DFT results

HSE06 hybrid DFT predicts that V_Zn near the a-HfO2/a-InGaZn4O7 interface (2.2 Å into the amorphous InGaZn4O7 from interface 1) (remark: one site in one model; a metastable level; the defect moves or rebonds away from this site; includes a wider rearrangement of the stack; a lower state of another sort isn't counted; this method missed its lab check) has a transition level above valence band of amorphous InGaZn4O7 (+1/0) of 1.46 eV.